- Ta6SnSb (F4132, no. 210), 2/2 superlattice: DFT-LDA (remark: doubtful) density of states within about 0.4 eV of the Fermi energy 0.684 states/eV per atom
- Be2YNbSi2 (P-3m1, no. 164): optB88-vdW calculated band gap E_g 0.0 eV
- Ag2PdSn (Pmn21, no. 31): DFT-LDA calculated band gap E_g 0.0 eV
- PbSnTeSe (P4/mmm, no. 123): LDA (VWN) calculated band gap E_g 0.0 eV
- TiCrCoNiSb2 (R3m, no. 160), 1/1 superlattice: DFT-LDA calculated band gap E_g 0.0 eV
- Co2AuZn (C2/m, no. 12): PET-OMat-S (machine-learned potential) modulus of rigidity (Hill average) 43.47 GPa, VRH-averaged elastic modulus E 118.5 GPa
- TaNbW2Mo2 (Amm2, no. 38), 1/1 superlattice: DFT (PBE) density of states within about 0.4 eV of the Fermi energy 0.500 states/eV per atom
- Zr2HfTaGe4 (Pmmm, no. 47), 1/1 superlattice: MS2 density of states within about 0.4 eV of the Fermi energy 0.458 states/eV per atom
- MoTe2, atomically thin sheet, bilayer, one layer rotated by 180°, Te directly above Mo: HSE06@PBE ionization potential 4.9 eV
- CdZnTe2 (I-42d): DFT (PBE) (remark: doubtful: it includes the strain energy of another functional's geometry) formation energy per atom -0.4 eV/atom
- GaSe, atomically thin sheet: r2SCAN+D3(BJ) ionization potential 6.1 eV
- MoSe2, atomically thin sheet, bilayer, one layer rotated by 180°, Se at the hollow site: HSE06@PBE ionization potential 5.2 eV
- HfZrTi2Ge4 (P2/m, no. 10), 2/2 superlattice: DFT (PBE) density of states within about 0.4 eV of the Fermi energy 0.524 states/eV per atom
- ZrSnSSe3 (P3m1), 2 + 2 superlattice: SevenNet-l3i5+D3(BJ) (machine-learned potential) atomic volume 25 Å^3/atom
- LaScTa2O8 (Cm): DFT (PBEsol) (remark: doubtful) CBM effective mass 1.53 m0
- NaLiBi2Te4 (Pmma, no. 51), 2/2 superlattice: DFT (PBEsol) (remark: doubtful: differences from other cells or methods may come from unequal k-meshes, smearings or other settings) atomic volume 30 Å^3/atom